Computed values

At the AM05 level, yttrium replacing scandium in a sheet of scandium iodide ScI3 (site fraction 1/8) shows a valence band maximum below the vacuum level of 6.12 eV.
At the HSEsol level, ordered Cd0.5Hg0.5Se0.5Te0.5 (11-20) [R3m] (8.9 Å thick) shows a calculated minimum direct energy gap of 1.525 eV.
At the DFT (PBEsol) level, a (100) surface slab of intermetallic Ag2Sn (with a thickness of about 7 Å) shows a calculated band gap Eg of 0.00 eV.
At the PET-OMAD-S+D3(BJ) (machine-learned potential) level, ordered Al0.25Ga0.75Te0.5S0.25Se0.25 [Cm] shows a formation energy per atom of -0.43 eV/atom.
At the DFT (r2SCAN) level, zinc replacing aluminum in intermetallic Co3PtAl4 [P4/mmm] (site fraction 1/16) shows a ΔE_sub of 0.97 eV.
At the PET-MAD-S 1.6 (machine-learned potential) level, Rh12TiAl3 [Fmm2] shows a transverse elastic wave velocity in the polycrystal of 2.710 km/s and a Debye temperature derived from elastic moduli of 378.2 K.
According to PBEsol+DMFT, a neutral titanium vacancy in magnesium titanium aluminum sulfide Mg2Ti3AlS8 [R-3m] (calculated in a cell of 28 atoms) has a highest long-lived on-site d-electron moment in the paramagnetic (PM) phase of 0.426 μ_B and a largest instantaneous d-shell magnetic moment of 1.485 μ_B.
At the hybrid DFT (HSE06) level, the thallium indium titanium fluoride TlInTiF6 [Cm] shows a formation energy per atom of -2.84 eV/atom.